According to PBE, Cd3BeS2Se2 (P3m1) (-0.5% (11-20) biaxial strain) has a theoretical Eg^dir of 0.969 eV.